A (1 0 0)-oriented surface of CuGeSiTi (P4/nmm) (9.0-Å-thick slab) was studied in HSE06, where its calculated band-gap energy equals 0.00 eV.
Within WC, a (1 1 0)-oriented surface of AgGaInLa (F4̄3m) (10.0-Å-thick slab) is found to have a calculated band-gap energy of 0.00 eV.
The point defect Al_Ge in BaGe₁₂Pt₄ (Im3̄) (4.17% Al-doped) was studied in r²SCAN-L, where its electronic DOS in a window of about ±0.4 eV centered on the Fermi energy equals 0.487 states/eV per atom.
The point defect Ru_Ir in CoGa₄Ir₂ (R3̄m) (1 in every 8 substituted) was studied in HSE06, where its electronic DOS in a window of about ±0.4 eV centered on the Fermi energy equals 0.401 states/eV per atom.